Simulation summary

Crystal & Space group & Functional & per-atom electron population of the occupied Y(4d) states & Mean energy of the filled yttrium 4d states measured from the Fermi level [eV] & per-atom electron population of the occupied Zn(3d) states & Mean energy of the filled zinc 3d states measured from the Fermi level [eV] & per-atom electron population of the occupied Al(3p) states & Mean energy of the filled aluminum 3p states measured from the Fermi level [eV] \\
\hline
Y6ZnAl5 & Cmmm & r²SCAN & 2.3 & -2.00 & 9.9 & -7.30 & 2.2 & -2.11 \\